Simulation summary

crystal & symmetry & system & theory & remark & result & experiment \\
\hline
CaPb & P4/mmm & - & r²SCAN+rVV10 & doubtful: it includes the strain energy of another functional's geometry & heat of formation -0.62 eV atom⁻¹ & formation enthalpy -119.66 kJ/mol (298 K) \\
Sc2HfP2 & P4/mbm & - & MACE-MPA-0 (machine-learned potential) & - & incompressibility 113 GPa & - \\
LiCrSe$_2$ & - & (11$\bar{2}$0)-oriented film, thickness ≈ 7 Å, indexed as {110} in the underlying cubic cell & EV93 & - & total magnetic moment per atom 0.75 μ_B/atom & - \\
TaWRu$_6$ & P4/mmm & neutral B interstitial (B$_{i}$), supercell of 32 atoms & HISS & - & D(E) averaged from about 0.4 eV below to about 0.4 eV above E$_F$ 0.661 states/eV per atom & - \\
VNi$_3$Se$_4$ & P$\bar{4}$3m & Cr incorporated on the vanadium sublattice (Cr$_{V}$), substitution level 1/4 & AM05 & - & D(E) averaged from about 0.4 eV below to about 0.4 eV above E$_F$ 0.877 states/eV per atom; spin polarization around the Fermi energy -0.29 %; net spin magnetic moment per cell 0.193 μB; maximum atom-resolved spin moment 0.026 μB & - \\
(100)-oriented Zr$_2$Te surface & C2/m & film thickness 15.2 Å & DFT-HSE06 & - & electron work function 4.04 eV & - \\
NiAuIn$_2$ & P$\bar{3}$m1 & - & DFT-PBEsol & - & C$_{13}$ 74.85 GPa; C$_{33}$ 201.3 GPa; C$_{44}$ 41.18 GPa; ν$_{VRH}$ 0.373; polycrystalline longitudinal sound velocity 3.651 km/s; transverse elastic wave velocity in the polycrystal 1.641 km/s & - \\
Cd2Mg5ZnTe8 & Amm2 & - & optB88-vdW & - & electron effective mass 0.14 m_e & - \\